First-principles data

| Compound | Case | Theory | Remark | Result |
|---|---|---|---|---|
| F-43m InP(110) on P42/mnm TiO2(110) | - | r2SCAN+rVV10 with HSE06 band edges | - | valence band offset of InP with respect to TiO2 1.52 eV; conduction band offset of InP with respect to TiO2 -0.47 eV |
| Cu(111)/YTaO4(−111) (M′-fergusonite structure) stack | - | r2SCAN+rVV10 | - | interfacial distance 1.95 Å |
| WIr/AlN(10-10) | - | r2SCAN with HSE06 band edges | this method failed its lab check | n-type Schottky barrier height 3.04 eV; p-type Schottky barrier height 2.57 eV |
| As in place of Ge or Si at the interface of Si0.75Ge0.25 on Si(001) | 1.69×10¹⁴ per cm² | DFT-HSE06 | the alloy is an ordered stand-in | site energy w.r.t. the main interface site (substitutional, bulk-like Si) 0.01 eV; dopant energy on the Si lattice site in the third Si atomic layer from the interface, relative to the primary interface site 0.00 eV; energy for Si-site substitution in the second atomic layer of Si with respect to the main interfacial site 0.00 eV; ΔE (substituting for Ge in bulk Si0.75Ge0.25, relative to the main interface site) -0.02 eV |
| ThNi2(10-11) [P6/mmm]/HoMg(110) [Pm-3m] | - | r2SCAN+rVV10 | - | work of interfacial separation 2.56 J m-2; minimum distance across the interface d_min 2.56 Å; work function difference (ThNi2 minus HoMg) -0.52 eV |
| oxygen impurity on the arsenic site at the Al(001)/GaAs(001) interface, arsenic-terminated | 1.56×10¹⁴ cm⁻² | DFT-HSE06 | a nearly equal site gives another shift; an idealized interface; the same calculation in r2SCAN failed its lab check on Si and Ge | interfacial segregation energy relative to bulk GaAs -1.34 eV; n-type SBH modulation by the interfacial dopant, relative to the undoped contact -0.29 eV |
| film of crystalline Hf3VN4 on a-HfO2, interfacial oxygen 7 nm⁻² | - | DFT-r2SCAN | a learned potential made the glass; this method failed its lab check | Φm,eff 4.570 eV |
| P-4m2 AlInAs2(100) [zincblende (110)] on F-43m CuI(110) | - | DFT-HSE06 | not checked against measurements | valence band offset of AlInAs2 with respect to CuI 0.14 eV; conduction band offset of AlInAs2 with respect to CuI -1.00 eV |
| InN(10-10) [P63mc] covered by Te(10-10) [P3121] | - | r2SCAN+rVV10 with HSE06 band edges | - | valence band offset of Te with respect to InN 1.40 eV; conduction band offset of Te with respect to InN 1.13 eV |
| TbMg(110) [Pm-3m]/BaCu2Se2(001) [Pnma] | - | r2SCAN+rVV10 | this method failed a lab check: work of separation | work of interfacial separation 2.52 J m-2 |
| BeO(10-10) [P63mc]/Rh(100) [Fm-3m] | - | r2SCAN+rVV10 | an idealized interface; this method failed its lab check | inverse interfacial capacitance density including ionic relaxation -1.0 m²/F; ΔEOT in the static (relaxed-ion) limit -0.4 Å |
| MoN on AlN(000-1) | - | r2SCAN with HSE06 band edges | this method failed its lab check | n-type Schottky barrier height 1.23 eV; p-type Schottky barrier height 4.38 eV |
| ScGe2(010) [Cmcm]/LaMg3(100) [Fm-3m] | - | r2SCAN+rVV10 | - | work of interfacial separation 2.62 J m-2; minimum distance across the interface d_min 2.93 Å; work function difference (ScGe2 minus LaMg3) 1.96 eV |
| MgEr/ZnO(10-10) | - | r2SCAN with HSE06 band edges | this method failed its lab check; 4f levels left out | n-type Schottky barrier height -0.39 eV; p-type Schottky barrier height 2.89 eV |
| I-4 Zr3Te(110) on P4/nmm SnO(001) | - | r2SCAN+rVV10 | this method failed a lab check: work of separation | work of interfacial separation 1.95 J m-2 |
| TiAl3(112) [I4/mmm]/LiNbO3(11-20) [R3c] contact | - | r2SCAN+rVV10 with HSE06 band edges | this method failed a lab check: a barrier's change between two metals on one substrate | n-type Schottky barrier height 0.73 eV; p-type Schottky barrier height 4.30 eV |
| ZrO2(111) [Fm-3m]/HfS2 monolayer | - | r2SCAN+rVV10 | it rests on a soft mode; an idealized interface; this method failed its lab check | inverse interfacial capacitance density including ionic relaxation 5.1 m²/F; ΔEOT in the static (relaxed-ion) limit 1.8 Å |
| Sc3CoC4/O-terminated diamond(110) | - | DFT-r2SCAN | - | interface energy -2.82 J m-2 |
| InGaAs2(100) [P-4m2] [zincblende (110)] covered by SrO2(001) [I4/mmm] | - | r2SCAN+rVV10 with HSE06 band edges | - | valence band offset of SrO2 with respect to InGaAs2 -1.42 eV; conduction band offset of SrO2 with respect to InGaAs2 2.73 eV |
| MoO2(101) [P42/mnm]/GaP(110) [F-43m] contact | - | r2SCAN+rVV10 with HSE06 band edges | this method failed a lab check: a barrier's change between two metals on one substrate | n-type Schottky barrier height 1.04 eV; p-type Schottky barrier height 1.17 eV |
| In2Se3(10-10) [P61] covered by BaTiO3(010) [Amm2] | - | r2SCAN+rVV10 with HSE06 band edges | - | valence band offset of BaTiO3 with respect to In2Se3 -1.90 eV; conduction band offset of BaTiO3 with respect to In2Se3 -0.25 eV |
| PdS2 monolayer in contact with Ag(110) | - | r2SCAN+rVV10 with HSE06 band edges | this method failed a lab check: a barrier's change between two contacts, against spectra | n-type Schottky barrier height 0.458 eV; p-type Schottky barrier height 1.779 eV |
| In0.0625Ga0.9375As0.6875Sb0.3125/In0.5Al0.5As heterojunction, pseudomorphic on InP(001) | - | HSE06 + spin-orbit coupling | - | conduction band offset of In0.5Al0.5As with respect to In0.0625Ga0.9375As0.6875Sb0.3125 0.201 eV; valence band offset of In0.0625Ga0.9375As0.6875Sb0.3125 with respect to In0.5Al0.5As 0.623 eV; calculated bandgap of In0.0625Ga0.9375As0.6875Sb0.3125 0.605 eV; calculated bandgap of In0.5Al0.5As 1.429 eV |
| a-In0.7Ti0.3ON0.43/4H-SiC | - | dielectric-dependent PBE0 | a learned potential made the glass | calculated gate dielectric bandgap 2.446 eV |